DFT results

## tetragonal Ga₅CoSm(113) surface (No. 123), ISPIN = 1
r²SCAN results
surface energy: 1.2 J/m2

## Pd3Pb3Bi4 (I-43d), (411) surface
r2SCAN+rVV10 results
remark: perhaps lowered by a distortion
surface energy: 0.6 J/m2

## orthorhombic In₄NiK(112) surface (No. 63), ISPIN = 1
r²SCAN results
surface energy: 0.6 J/m2

## monoclinic V₃In₂CdAgO₁₂(100) surface (No. 15)
r²SCAN results
surface energy: 0.6 J/m2

## triclinic Bi₂₉In₃₁O(001) surface (No. 1)
r2SCAN+rVV10 results
surface energy: 0.3 J/m2

## orthorhombic CoCrB(210) surface (No. 62)
r²SCAN results
surface energy: 2.9 J/m2

## monoclinic SnBe₂SiN₄(010) surface (No. 7)
r²SCAN results
surface energy: 1.9 J/m2

## Mg2Cu3Ge (P63/mmc), (0001) surface
r²SCAN results
surface energy: 1.4 J/m2